{"compound": "silicon (100)-(2×1) with a single hydrogen on each dimer atom", "system": "etch step (*Si)2SiCl2 + Cl2(g) → (*Si)SiCl3 + *SiCl (Cl2 breaking the Si-Si back bond; once the site has reacted with 1 HCl), 1.18 nm² cell", "method": "r²SCAN+rVV10", "ZPE contribution to the adsorption energy of the unreacted adsorbed state [eV]": 0.01}
{"compound": "a-Al₂O₃ with 7.2 F/nm²", "system": "ligand transfer F* + HCOOH → HCOO* + HF, which hands HCOO to a top Al atom (originally bonded to 2 O and 2 F), 1.11 nm² cell", "method": "r²SCAN+rVV10", "remark": "one patch of a glass that a learned potential made; the surface is metastable, as it has a lower form", "ZPE contribution to the adsorption energy of the unreacted adsorbed state [eV]": 0.07}
{"compound": "hydroxylated rutile SnO₂(110) with terminal OH at 4.7 nm⁻² and bridging OH at 4.7 nm⁻²", "system": "reaction OH* + MeOH → OMe* + H2O (surface group's replacement), 1.29 nm² cell", "method": "r²SCAN+rVV10", "remark": "sensitive to the slab's thickness", "change in the pre-reaction adsorption energy on including ZPE [eV]": 0.08, "difference in zero-point energy between the separated products and the separated reactants (products minus reactants) [eV]": -0.05}
{"compound": "Br-terminated Ge(111) (one Br per surface Ge atom)", "system": "etch step (*Ge)3GeBr + H(g) → (*Ge)2GeHBr + *Ge• (H• breaking the Ge-Ge back bond), 1.25 nm² cell", "method": "r²SCAN+rVV10", "ZPE(adsorbed reactant state) − ZPE(separated reactants) [eV]": 0.02, "ΔZPE_rxn (separated reactants → product) [eV]": 0.19}
{"compound": "rutile TiO₂(110) after chlorination to a terminal Cl density of 2.6/nm² and a bridging Cl density of 2.6/nm²", "system": "etch step *TiCl2 + HCl(g) → *TiCl2-Cl + H (on 1 O), where Cl is shared with Ti (HCl splitting its H-Cl bond), at a site where one Ti atom starts bonded to O at 1.83, O at 1.84, O at 1.96, O at 2.01, Cl at 2.47, Cl at 2.50 Å, 1.15 nm² cell", "method": "r²SCAN+rVV10", "remark": "includes the strain of a crowded layer; sensitive to the slab's thickness", "ZPE contribution to the adsorption energy of the unreacted adsorbed state [eV]": 0.04}
{"compound": "otherwise clean AlN(10-10)", "system": "reaction GaCl3(g) + NH2* → NH(GaCl2)* + HCl(g) (exchange with a surface group; the two bonds swap partners) at a surface Al atom, a neighbouring N bears H, 1.23 nm² cell", "method": "r²SCAN+rVV10", "remark": "the reference surface relaxed to a lower form; the surface rearranged as it relaxed", "change in the pre-reaction adsorption energy on including ZPE [eV]": 0.04, "difference in zero-point energy between the separated products and the separated reactants (products minus reactants) [eV]": -0.14}